Calculated properties

| Crystal | Case | Functional | Remark | Result |
|---|---|---|---|---|
| gas-phase reaction Ti(NEt2)(OMe)3 → TiH(OMe)3 + EtN=CHMe | - | ωB97M(2)//PBE0-D3(BJ) | not checked against measurements | activation enthalpy at 298 K (one step) 172.5 kJ/mol |
| the gas-phase reaction ZnCl(NHiPr) → ZnCl(NH2) + propene | - | ωB97M(2)//PBE0-D3(BJ) | not checked against measurements | activation enthalpy at 298 K (one step) 278.1 kJ/mol |
| gas-phase reaction WO2(OtBu)2 → WO2(OH)(OtBu) + Me2C=CH2 | - | PBE0-D3(BJ)//ωB97M-V | not checked against measurements | activation enthalpy at 298 K (one step) 172.0 kJ/mol |
| the gas-phase reaction Si(OtBu)4 → Si(OH)(OtBu)3 + Me2C=CH2 | - | r2SCAN-D4//PBE0-D3(BJ) | not checked against measurements | activation enthalpy at 298 K (one step) 208.9 kJ/mol |
| gas-phase reaction Al(NEtMe)3 + H2O → Al(NEtMe)2(OH) + HNEtMe | - | CCSD(T)//PBE0-D3(BJ) | not checked against measurements; the reactants first form a complex; the barrier from the reactants' complex may be much higher | activation enthalpy at 298 K (one step, from separated reactants) -50.7 kJ/mol |
| gas-phase reaction BEt3 + NH3 → BEt2(NH2) + C2H6 | - | ωB97M(2)//PBE0-D3(BJ) | not checked against measurements; the barrier from the reactants' complex may be much higher | activation enthalpy at 298 K (one step, from separated reactants) 92.4 kJ/mol |
| the gas-phase reaction Hf(OMe)3(OtBu) → Hf(OH)(OMe)3 + Me2C=CH2 | - | ωB97M-V//PBE0-D3(BJ) | not checked against measurements | activation enthalpy at 298 K (one step) 254.7 kJ/mol; Gibbs energy of activation at 298 K and 1 bar (one step) 253 kJ/mol; Gibbs energy of activation at 500 K and 1 bar (one step) 252 kJ/mol; Gibbs energy of activation at 700 K and 1 bar (one step) 250 kJ/mol |
| gas-phase reaction cyclo[CH(SiI3)CHCHCHCH] → cyclo[CHCHCHCHCHI] + SiI2 | - | ωB97M(2)//PBE0-D3(BJ) | the same calculation in ωB97M-V missed its lab check on main-group barriers; the saddle lies below the separated products | activation enthalpy at 298 K (one step) 262.8 kJ/mol |
| the gas-phase reaction SiH2(NHtBu)2 + H2O → SiH2(NHtBu)(OH) + tBuNH2 | - | r2SCAN-D4//PBE0-D3(BJ) | not checked against measurements; the barrier from the reactants' complex may be much higher | activation enthalpy at 298 K (one step, from separated reactants) 59.4 kJ/mol |
| gas-phase reaction BCl2(OtBu) → BCl2(OH) + Me2C=CH2 | - | r2SCAN-D4//PBE0-D3(BJ) | not checked against measurements | activation enthalpy at 298 K (one step) 170.3 kJ/mol |
| gas-phase reaction Al(CH3CH(CH2)CH3)2I → Al(CH3CH(CH2)CH3)(CH3)I + CH3CHCH2 | - | rev-vdW-DF2//PBE0-D3(BJ) | the same calculation in ωB97M-V missed its lab check on main-group barriers | activation enthalpy at 298 K (one step) 129.6 kJ/mol |
| the gas-phase reaction MoOF4 + SiF(OH)(OSiH3)2 → Mo(OSiF(OSiH3)2)(OH)F4 | second reactant: a molecular model of a silanol beside a fluoride; surface modeled: silica | r2SCAN-D4//ωB97X-D3(BJ) | not checked against measurements | activation enthalpy at 298 K (from separated reactants, singlet path) 59.8 kJ/mol |
| the gas-phase reaction GeH3(nPr) → GeH4 + propene | - | r2SCAN-D4//ωB97M-V | not checked against measurements | activation enthalpy at 298 K (one step) 309.7 kJ/mol |
| gas-phase reaction ZnHI → Zn + HI | - | r2SCAN-D4//PBE0-D3(BJ) | not checked against measurements | activation enthalpy at 298 K (one step) 240.7 kJ/mol |
| gas-phase reaction Ti(NMe2)3(OEt) → TiH(NMe2)3 + MeCHO | - | ωB97M(2)//PBE0-D3(BJ) | not checked against measurements; the saddle lies below the separated products | activation enthalpy at 298 K (one step) 221.4 kJ/mol |
| formation of CH3SiH2SiCl(CH3)CH3 from SiCl(CH3)3 and SiH2 via gas-phase insertion | - | CCSD(T)//ωB97X-D3(BJ) | the same calculation in ωB97M-V missed its lab check on activation energies | activation enthalpy at 298 K (from separated reactants, singlet path) 38.7 kJ/mol |
| gas-phase reaction HfCl4 + Si(OH)(OSiH3)3 → Hf(OSi(OSiH3)3)Cl3 + HCl | second reactant: a molecular model of a lone silanol; surface modeled: silica | PBE0-D3(BJ)//ωB97X-D3(BJ) | not checked against measurements; the saddle lies below the separated products; another of the model's groups binds in the highest saddle, which may lie too low | activation enthalpy at 298 K (from separated reactants, singlet path) -26.2 kJ/mol |
| gas-phase reaction SiMe3(NC4H8) + HF → SiMe2F(NC4H8) + CH4 | NC4H8: pyrrolidino | CCSD(T)//PBE0-D3(BJ) | not checked against measurements; the barrier from the reactants' complex may be much higher | activation enthalpy at 298 K (one step, from separated reactants) 136.0 kJ/mol |
| formation of SiH2ClSiCl3 from SiCl4 and SiH2 via gas-phase insertion | - | PBE0-D3(BJ)//ωB97X-D3(BJ) | the same calculation in ωB97M-V missed its lab check on activation energies | activation enthalpy at 298 K (from separated reactants, singlet path) -26.2 kJ/mol |
| gas-phase reaction Hf(NMe2)4 + H2S → Hf(NMe2)3(SH) + HNMe2 | - | ωB97M(2)//PBE0-D3(BJ) | not checked against measurements; the reactants first form a complex; the barrier from the reactants' complex may be much higher | activation enthalpy at 298 K (one step, from separated reactants) -1.7 kJ/mol |
| gas-phase reaction SiH3CH3 → CH4 + SiH2 | - | optB88-vdW//PBE0-D3(BJ) | the same calculation in ωB97M-V missed its lab check on main-group barriers | activation enthalpy at 298 K (one step) 271.4 kJ/mol |
| the gas-phase reaction ZnH(NEtMe) → ZnH(NHMe) + C2H4 | - | ωB97M(2)//PBE0-D3(BJ) | not checked against measurements | activation enthalpy at 298 K (one step) 272.2 kJ/mol |
| gas-phase reaction LaCp3 + HF → LaCp2F + CpH | - | PBE0-D3(BJ) | not checked against measurements; the saddle lies below the separated products; the reactants first form a complex; the barrier from the reactants' complex may be much higher | activation enthalpy at 298 K (one step, from separated reactants) -22.1 kJ/mol; activation entropy at 298 K and 1 bar (one step, from separated reactants) -128 J/(mol K) |
| gas-phase reaction Te(OMe)2 + H2O → Te(OH)(OMe) + MeOH | - | ωB97M-V//PBE0-D3(BJ) | not checked against measurements; the barrier from the reactants' complex may be much higher | activation enthalpy at 298 K (one step, from separated reactants) 49.7 kJ/mol; Gibbs energy of activation at 298 K and 1 bar (one step, from separated reactants) 97 kJ/mol; Gibbs energy of activation at 500 K and 1 bar (one step, from separated reactants) 129 kJ/mol; Gibbs energy of activation at 700 K and 1 bar (one step, from separated reactants) 160 kJ/mol |